First-principles data

DFT-LDA predicts that PdNiK$_4$Te$_4$ in C2/m (remark: doubtful: it includes the strain energy of another functional's geometry) has an enthalpy of mixing ΔH$_{mix}$ from the Immm end members K$_2$PdTe$_2$ and K$_2$NiTe$_2$ of -0.700 meV atom⁻¹.
HSE06 hybrid DFT gives the (001) surface of IrAsTe in P2$_1$3 (12.3-Å-thick slab) an ionisation energy of 5.22 eV.
EAM (force field) predicts that Pd$_4$Ni$_2$Co$_6$Fe$_3$ in Cm (remark: doubtful) has an enthalpy of mixing ΔH$_{mix}$ from the R3m end members FeCo$_2$Ni$_2$ and FeCo$_2$Pd$_2$ of 10.57 meV atom⁻¹.
DFT (PBEsol) gives the (100) surface of Ag2AlBO4 in I-4 (7.2 Å film) an EA of 4.50 eV.
r²SCAN+rVV10 gives neutral O at an interstitial site in Al$_3$ZnAg$_4$Ca$_2$ in P$\bar{4}$m2 (calculated in a cell of 30 atoms) a density of states within about 0.4 eV of the Fermi energy of 0.413 states/eV per atom.
optB88-vdW gives a Br substitutional on Cu in CuBC$_4$N$_4$ (copper(I) tetracyanoborate) in P$\bar{4}$3m (1 out of 4) (remark: doubtful: it includes the strain energy of another functional's geometry) a ΔE$_{sub}$ of 2.83 eV.
vdW-DF-cx predicts that an In substitutional on Pb in PbCaBa in Pnma (1 out of 8) (remark: doubtful: it includes the strain energy of another functional's geometry) has a ΔE$_{sub}$ of 1.03 eV.
HSE06 hybrid DFT gives a neutral vacant Al site (site 9 of 9) in Al$_9$InSb$_{10}$ in P1 (40-atom simulation cell, with respect to the elemental phases) (remark: doubtful: it includes the strain energy of another functional's geometry) a defect formation enthalpy ΔH$_f$ of 3.30 eV.
r2SCAN meta-GGA gives a neutral Ga interstitial in Ag14GaGe in Amm2 (32-atom cell) a largest displacement magnitude among host-lattice atoms of 1.495 Å.
HISS predicts that a Ru substitutional on Ta in cubic double perovskite strontium aluminum tantalate (1 out of 4) (remark: doubtful) has a calculated largest eigenvalue gap in the neighborhood of the Fermi level of 3.678 eV.
vdW-DF3-opt1 predicts that Sc$_2$CF$_2$ in P$\bar{3}$m1 has a G$_{Hill}$ of 59.83 GPa, a VRH Young's modulus of 143.2 GPa, an elastic tensor component C$_{11}$ of 270.1 GPa, an elastic tensor component C$_{12}$ of 74.87 GPa and an elastic tensor component C$_{13}$ of 54.00 GPa.
r²SCAN+SOC predicts that W substituting for Hf (6-fold site) in Hf3Ge2 in P4/mbm (1 in 18) (remark: doubtful: it includes the strain energy of another functional's geometry) has a ΔE$_{sub}$ of 1.84 eV.
r2SCAN meta-GGA gives the (010) surface of Ni$_3$PtCo$_2$ in Amm2 (7.7-Å-thick slab) a density of states within about 0.2 eV of the Fermi energy of 0.937 states/eV per atom, a spin polarisation of the electronic states near the Fermi level of -64.09 % and a maximum local spin moment of 2.219 μ_B.
r²SCAN+D3(BJ) predicts that a neutral vacant S site (site 2 of 4) in Ga$_7$InSe$_4$S$_4$ in Pm (calculated in a cell of 32 atoms) has an average outward movement of the atoms coordinating the defect site of -0.142 Å and a largest displacement magnitude among host-lattice atoms of 0.344 Å.
HSE06 hybrid DFT gives the (110) surface of Al$_4$GaN$_5$ in I4/m (13.7-Å-thick slab) a calculated minimum direct band gap of 3.637 eV.
rVV10 predicts that a Bi substitutional on Te in PtHfSe$_2$Te$_2$ in P$\bar{3}$m1 (1 out of 8) has a density of states within about 0.4 eV of the Fermi energy of 0.283 states/eV per atom.
DFT (PBEsol) gives the (11-20) surface of Sc3HfC2Sb2 in P3m1 (5.1 Å film) an electron work function of 3.90 eV.
r²SCAN+rVV10 gives the (110) surface of TiVCoAl in F-43m (8.4 Å film) (remark: doubtful) a surface energy γ of 2.62 J/m2.
HSE06 hybrid DFT predicts that Hf$_2$ZrS in Cmcm has a bulk modulus B$_0$ of 132 GPa.
HSE06 hybrid DFT gives Pd8BiP3 in Cm (remark: doubtful: the cell and its end members may not have kept one structure) an enthalpy of mixing ΔH$_{mix}$ from the Cmc21 end members Pd$_2$P and Pd$_2$Bi of -11.57 meV atom⁻¹.
r²SCAN+rVV10 gives Ge$_4$SSe$_3$ in P2$_1$/m a harmonic mean of the directional hole effective masses of 0.991 m_0, a G$_{Hill}$ of 20.01 GPa, a VRH Young's modulus of 48.68 GPa and a polycrystalline Poisson's ratio ν (Hill average) of 0.216.
HSE06 hybrid DFT gives neutral B at an interstitial site in Y$_2$LaMg$_5$ in I4/mmm (calculated in a cell of 40 atoms) a density of states within about 0.4 eV of the Fermi energy of 0.526 states/eV per atom.
TM predicts that the (10-11) surface of Ge5Si in P-62m (8.8 Å film, hydrogen-capped) has an ionisation energy of 4.72 eV.
r2SCAN meta-GGA predicts that a W substitutional on Mo (next to 12 Al) in Al$_8$Mo$_2$Ti in Cm (1 out of 10) has a density of states within about 0.4 eV of the Fermi energy of 0.405 states/eV per atom.
r2SCAN meta-GGA gives the (110) surface of In$_3$Cu in P2$_1$/m (7.1-Å-thick slab) a surface energy γ of 0.54 J/m2.
SOGGA predicts that InAuSc in P$\bar{6}$2m (remark: doubtful: it includes the strain energy of another functional's geometry) has a heat of formation of -0.69 eV atom⁻¹.
r²SCAN+rVV10 predicts that orthorhombic Cu2GeSe3 in Imm2 has a density of states within about 0.4 eV of the Fermi energy of 0.172 states/eV per atom.
rev-vdW-DF2 gives the (100) surface of ZnAuSrSi$_2$ in I$\bar{4}$m2 (8.5-Å-thick slab) an electron work function of 3.87 eV.
HSE06 hybrid DFT predicts that Zn$_4$Ba$_3$Ge$_2$ in C2/m (remark: doubtful: it includes the strain energy of another functional's geometry) has a heat of formation of -0.40 eV atom⁻¹.
HSE06 hybrid DFT gives the (001) surface of BaSO4 in Pnma (3.6 Å film) a calculated minimum direct band gap of 5.905 eV.
TM gives the (001) surface of Gd2S3 in Pnma (7.5 Å film) (remark: doubtful: it includes the strain energy of another functional's geometry) a surface energy γ of 0.99 J/m2.
DFT (PBEsol) gives a neutral O vacancy in Eu3B2O6 in R-3c (44-atom cell) an average outward movement of the atoms coordinating the defect site of -0.076 Å and a largest displacement magnitude among host-lattice atoms of 0.134 Å.